Computed values

- gas-phase dissociative ionization e⁻ + AlH2(nPr) → AlH2⁺ + nPr + 2 e⁻: B2GP-PLYP-D3(BJ)//ωB97X-D3(BJ) (remark: not checked against measurements) thermochemical threshold energy at 0 K 10.27 eV
- electron-attachment-induced cleavage of vapor-phase HfCl4 into neutral HfCl3 and the atomic chlorine anion: CCSD(T)//ωB97X-D3(BJ) (remark: not checked against measurements) thermochemical threshold energy at 0 K 1.67 eV
- gas-phase dissociative ionization e⁻ + Mg(OH)(OEt) → Mg(OEt) + OH⁺ + 2 e⁻: PBE0-D3(BJ)//ωB97X-D3(BJ) (remark: not checked against measurements) thermochemical threshold energy at 0 K 17.33 eV
- the gas-phase dissociative electron attachment e⁻ + RuCp(SiH3)(CO) → Ru(SiH3)(CO)⁻ + Cp: PBE0-D3(BJ)//ωB97X-D3(BJ) (remark: not checked against measurements; a ground state's spin is unsure) thermochemical threshold energy at 0 K 2.87 eV
- gas-phase dissociative ionization e⁻ + Mo(CO)(CNMe) → Mo(CNMe) + CO⁺ + 2 e⁻, CNMe: methyl isocyanide: PBE0-D3(BJ)//ωB97X-D3(BJ) (remark: not checked against measurements; a ground state's spin is unsure) thermochemical threshold energy at 0 K 15.61 eV
- the gas-phase dissociative electron attachment e⁻ + NbMe2 → NbMe⁻ + CH3: ωB97M-V//ωB97X-D3(BJ) (remark: not checked against measurements; a ground state's spin is unsure) thermochemical threshold energy at 0 K 2.14 eV
- the gas-phase dissociative ionization e⁻ + Ti(SH) → Ti + SH⁺ + 2 e⁻: r2SCAN-D4//ωB97X-D3(BJ) (remark: not checked against measurements; a ground state's spin is unsure) thermochemical threshold energy at 0 K 14.28 eV
- SnH2I⁺ formation from gas-phase SnH3I (e⁻ + SnH3I → SnH2I⁺ + H + 2e⁻): r2SCAN-D4//ωB97X-D3(BJ) (remark: not checked against measurements) thermochemical threshold energy at 0 K 10.60 eV
- gas-phase electron-impact dissociative ionization AlCl2(NCO) + e⁻ → NCO⁺ + AlCl2 + 2e⁻: CCSD(T)//ωB97X-D3(BJ) (remark: not checked against measurements) thermochemical threshold energy at 0 K 16.90 eV
- TiO⁺ formation from gas-phase TiOI (e⁻ + TiOI → TiO⁺ + I + 2e⁻): ωB97M-V//ωB97X-D3(BJ) (remark: not checked against measurements) thermochemical threshold energy at 0 K 10.06 eV
- the gas-phase ion-pair formation e⁻ + InMe2(hfac) → InMe(hfac)⁺ + CH3⁻ + e⁻, hfac: hexafluoroacetylacetonato: ωB97M-V//ωB97X-D3(BJ) (remark: not checked against measurements) thermochemical threshold energy at 0 K 9.46 eV
- the gas-phase dissociative electron attachment e⁻ + LaF2 → LaF⁻ + F: PBE0-D3(BJ)//ωB97X-D3(BJ) (remark: not checked against measurements) thermochemical threshold energy at 0 K 5.79 eV
- gas-phase electron-impact dissociative ionization Mo(CO)3(PF3) + e⁻ → CO⁺ + Mo(CO)2(PF3) + 2e⁻: B2GP-PLYP-D3(BJ)//ωB97X-D3(BJ) (remark: not checked against measurements) thermochemical threshold energy at 0 K 15.66 eV
- gas-phase dissociative ionization e⁻ + SnCl3(SMe) → SnCl2(SMe)⁺ + Cl + 2 e⁻: B2GP-PLYP-D3(BJ)//ωB97X-D3(BJ) (remark: not checked against measurements) thermochemical threshold energy at 0 K 11.36 eV
- H-loss channel forming TaH2⁻ in DEA to gaseous TaH3: ωB97M-V//ωB97X-D3(BJ) (remark: not checked against measurements; a ground state's spin is unsure) thermochemical threshold energy at 0 K 2.30 eV
- gas-phase ion-pair formation e⁻ + ZnEt(SMe) → ZnEt⁺ + SMe⁻ + e⁻: PBE0-D3(BJ)//ωB97X-D3(BJ) (remark: not checked against measurements) thermochemical threshold energy at 0 K 8.53 eV
- gas-phase dissociative ionization e⁻ + MoCp2(OMe) → MoCp2 + OCH3⁺ (rearranged) + 2 e⁻: r2SCAN-D4//ωB97X-D3(BJ) (remark: not checked against measurements) thermochemical threshold energy at 0 K 10.11 eV
- gas-phase ion-pair formation e⁻ + Zr(OMe)3 → Zr(OMe)2⁺ + OCH3⁻ + e⁻: PBE0-D3(BJ)//ωB97X-D3(BJ) (remark: not checked against measurements) thermochemical threshold energy at 0 K 9.34 eV
- gas-phase dissociative electron attachment e⁻ + SiF3(NHMe) → SiF2(NHMe)⁻ + F: ωB97M-V//ωB97X-D3(BJ) (remark: not checked against measurements) thermochemical threshold energy at 0 K 5.20 eV
- polar dissociation of an isolated AlCl(AsH3) molecule to AlCl⁻ and AsH3⁺ by electron impact: B2GP-PLYP-D3(BJ)//ωB97X-D3(BJ) (remark: not checked against measurements) thermochemical threshold energy at 0 K 9.67 eV
- gas-phase ion-pair formation e⁻ + InHMeCl → InHCl⁺ + CH3⁻ + e⁻: B2GP-PLYP-D3(BJ)//ωB97X-D3(BJ) (remark: not checked against measurements) thermochemical threshold energy at 0 K 10.06 eV
- gas-phase DI process e⁻ + Fe(C2H4)(CO)4 → 2e⁻ + Fe(C2H4)(CO)3⁺ + CO: ωB97M-V//ωB97X-D3(BJ) (remark: not checked against measurements; far from the other functionals; the double hybrid and the other functionals disagree; a ground state's spin is unsure) thermochemical threshold energy at 0 K 7.73 eV
- the gas-phase dissociative electron attachment e⁻ + SiEt2Cl2 → SiEt2Cl + Cl⁻: CCSD(T)//ωB97X-D3(BJ) (remark: not checked against measurements) thermochemical threshold energy at 0 K 1.43 eV
- the gas-phase dissociative ionization e⁻ + AlMe2Et → AlMeEt + CH3⁺ + 2 e⁻: r2SCAN-D4//ωB97X-D3(BJ) (remark: not checked against measurements) thermochemical threshold energy at 0 K 13.39 eV